formula & space group & method & formation energy [eV per atom] \\
\hline
V2Nb2CN3 & P4mm & r²SCAN+rVV10 & -1.03 \\